First-principles data

Compound; Case; Theory; Remark; Result
glassy InGaZnO₄; "O atom (bonded to 1 In, 1 Ga and 1 Zn; to 3 In, 1 Ga and 1 Zn without the defect; 2.39 Å from the defect) at an O vacancy (charge +2; the missing O was bonded to 2 In and 1 Zn; nearest metals Zn at 2.1 Å, In at 2.2 Å, In at 2.4 Å, Ga at 3.1 Å and Ga at 3.4 Å)"; HSE06 on r2SCAN geometries; "such values missed their lab check; a learned potential made the glass"; C_Q (e²qQ/h) of ¹⁷O 3.28 MHz
amorphous In2O3; O atom (bonded to 3 In at 2.06 to 2.13 Å), defect-free, quenched sample 1; LAK on r2SCAN geometries; "such values missed their lab check; a learned potential made the glass"; C_Q (e²qQ/h) of ¹⁷O 3.81 MHz
amorphous indium gallium zinc oxide with an atomic ratio of In:Ga:Zn = 4:2:3; O atom (bonded to 1 In, 1 Ga and 1 Zn at 1.81 to 2.05 Å), melt-quench model no. 6, without defects; HSE06 on r2SCAN geometries; "such values missed their lab check; a learned potential made the glass"; C_Q (e²qQ/h) of ¹⁷O 5.15 MHz
amorphous indium gallium zinc oxide with an atomic ratio of In:Ga:Zn = 2:1:1; "O atom (bonded to 3 In; 3.83 Å from the defect) at interstitial H (charge -1; as H on metal; nearest metals In at 1.9 Å, In at 2.0 Å, Ga at 3.2 Å, Ga at 3.3 Å and In at 3.3 Å)"; r2SCAN; "such values missed their lab check; a learned potential made the glass; usually not the lowest form at this charge"; "C_Q (e²qQ/h) of ¹⁷O 3.30 MHz; asymmetry ηQ of the quadrupole coupling tensor 0.33"